Simulation summary

HISS predicts that a tetragonal Ni4Cu3Zn(100) slab (I4/mmm) (slab thickness = 7.9 Å) (remark: doubtful) has a DOS within ~0.2 eV of E_F of 0.319 states/eV per atom.
r2SCAN+rVV10 gives Sb substituting for Te (site 6 of 7) in W4STe7 (Pm) (1 in 14) a cell parameter a of 6.053 Å, a cell parameter along the b axis of 3.495 Å, a c of 13.98 Å, an average distance from the impurity site to the 3 nearest atoms of 2.776 Å and an atomic volume change ΔΩ/Ω_0 of -0.658 %.